Simulation summary

| crystal | symmetry | theory | result |
|---|---|---|---|
| corundum-type Co4Nb2O9 | - | r2SCAN+U shifted to the HSE06 gap | refractive index extrapolated to infinite wavelength 2.21; high-frequency dielectric constant 4.89; n at 589 nm 2.29; optical anisotropy Δn in the long-wavelength limit 0.097; birefringence Δn at 589 nm 0.109; Abbe number Vd 20 |
| Ba2GeAs2 | P21/c, monoclinic | r2SCAN+rVV10 shifted to the HSE06 gap | refractive index extrapolated to infinite wavelength 3.25; high-frequency dielectric constant 10.6; n at 589 nm 3.71; optical anisotropy Δn in the long-wavelength limit 0.337; birefringence Δn at 589 nm 1.006; direct absorption edge (α = 1 μm⁻¹) 1.21 eV |